1. AlMgPb2Y in No. 156: HSE06 density of electronic states g(E) within roughly 0.2 eV on either side of the Fermi level 0.141 states/eV per atom, Voigt–Reuss–Hill shear modulus 28.01 GPa, Young's modulus (Voigt–Reuss–Hill average) 71.34 GPa, elastic tensor component C11 91.04 GPa, elastic tensor component C12 38.91 GPa, elastic tensor component C13 30.26 GPa
2. CaMg2Cu2 in I4/mmm: MS2 density of electronic states g(E) within roughly 0.2 eV on either side of the Fermi level 0.459 states/eV per atom